When NbSn3Se8 in P2/m is calculated with LDA (remark: doubtful: it includes the strain energy of another functional's geometry), the formation energy from the elements is -0.4 eV atom⁻¹.
We ran PET-OMAD-S (machine-learned potential) on In2PAs in Pmn21 and found that its formation energy from the elements is -0.2 eV atom⁻¹.